Calculated properties

[PBEsol] triclinic Hg₂Ag₂P₂Se₃S₅ in P1: directionally averaged hole effective mass (harmonic mean) = 0.784 m0, VRH shear modulus G = 17.40 GPa, polycrystalline Young's modulus (Hill) = 44.94 GPa, highest zone-center phonon frequency of the computed cell = 518.9 cm^-1, excess enthalpy over a mechanical mixture of Pc AgHgPS₄ and Pc AgHgPSe₄ = 0.293 meV atom⁻¹, νH = 0.292
[vdW-DF-cx] monoclinic Al₄N₃P in Pm: directionally averaged hole effective mass (harmonic mean) = 0.390 m0
[AM05] tetragonal VTlK₂Se₄ in I-42m: directionally averaged hole effective mass (harmonic mean) = 0.965 m0
[PBEsol] InAl2Sb3 in Imm2: directionally averaged hole effective mass (harmonic mean) = 0.130 m0, VRH shear modulus G = 25.99 GPa, polycrystalline Young's modulus (Hill) = 66.45 GPa, νH = 0.279, calculated Vickers hardness (empirical relation) = 3.924 GPa
[mBJ] monoclinic CsGeF₃ in P2₁/m (remark: doubtful): directionally averaged hole effective mass (harmonic mean) = 2.124 m0
[AM05] CdZn4Te5 in P3m1: directionally averaged hole effective mass (harmonic mean) = 0.296 m0
[HISS] orthorhombic Rb₄I₃BrF₄ in Amm2: directionally averaged hole effective mass (harmonic mean) = 1.222 m0, VRH shear modulus G = 5.14 GPa, polycrystalline Young's modulus (Hill) = 13.99 GPa, highest zone-center phonon frequency of the computed cell = 262.9 cm^-1, excess enthalpy over a mechanical mixture of I4/mmm RbBrF and I4/mmm RbIF = -8.428 meV atom⁻¹, νH = 0.362
[HLE17] InGa4P2As3 in R3m: directionally averaged hole effective mass (harmonic mean) = 0.128 m0
[r²SCAN] SnSi2Ge3N8 in Pm: directionally averaged hole effective mass (harmonic mean) = 1.427 m0, highest zone-center phonon frequency of the computed cell = 1009 cm^-1, excess enthalpy over a mechanical mixture of Pm SnSi₅N₈ and Pm SnGe₅N₈ = -2.970 meV atom⁻¹
[PBEsol] triclinic Pb₃PO₄F₃ in P1 (remark: doubtful): directionally averaged hole effective mass (harmonic mean) = 2.119 m0
[PBEsol] BaAlGaTe4 in P-42m: directionally averaged hole effective mass (harmonic mean) = 0.285 m0, highest zone-center phonon frequency of the computed cell = 325.2 cm^-1, excess enthalpy over a mechanical mixture of P4/nbm BaAl₂Te₄ and P4/nbm BaGa₂Te₄ = 1.077 meV atom⁻¹, VRH shear modulus G = 14.19 GPa, polycrystalline Young's modulus (Hill) = 35.76 GPa, νH = 0.260
[r²SCAN] orthorhombic InAgC₄P₂N₂ in Cmm2: directionally averaged hole effective mass (harmonic mean) = 2.197 m0
[r²SCAN] LiRhSe2 in R3m: directionally averaged hole effective mass (harmonic mean) = 1.684 m0
[LDA] CdAlAsO in Pca21: directionally averaged hole effective mass (harmonic mean) = 0.549 m0
[r2SCAN+rVV10] PtTeI2 in P21/m: directionally averaged hole effective mass (harmonic mean) = 0.624 m0
[PBEsol] monoclinic Pb₃SnSTe₂Se in Pm (remark: doubtful: the gap is so narrow that the bands may be inverted): directionally averaged hole effective mass (harmonic mean) = 0.149 m0
[HLE17] orthorhombic HgPt₃O₆ in Cmmm (remark: doubtful: the gap is so narrow that the bands may be inverted): directionally averaged hole effective mass (harmonic mean) = 0.814 m0
[r²SCAN] Ba2SnGeO6 in P21: directionally averaged hole effective mass (harmonic mean) = 3.584 m0, highest zone-center phonon frequency of the computed cell = 794.7 cm^-1, excess enthalpy over a mechanical mixture of P212121 BaGeO₃ and P212121 BaSnO₃ = 18.52 meV atom⁻¹
[r²SCAN] Li5VO5 in C2/m (remark: doubtful): directionally averaged hole effective mass (harmonic mean) = 1.500 m0
[WC] Zn2SiO4 in Cmmm (remark: doubtful): directionally averaged hole effective mass (harmonic mean) = 1.788 m0
[WC] rhombohedral KBrCl₂ in R-3m: directionally averaged hole effective mass (harmonic mean) = 1.702 m0
[PBEsol] rhombohedral ordered Sc₀.₅In₀.₅N in R-3m: directionally averaged hole effective mass (harmonic mean) = 0.408 m0, VRH shear modulus G = 110.3 GPa, polycrystalline Young's modulus (Hill) = 278.5 GPa, C11 = 385.3 GPa, C12 = 113.7 GPa
[N12] monoclinic Pb₂VI₆ in C2/m: directionally averaged hole effective mass (harmonic mean) = 1.647 m0, highest spin moment of any atom = 2.600 μ_B
[AM05] tetragonal HfCaN₂ in I-42d: directionally averaged hole effective mass (harmonic mean) = 1.298 m0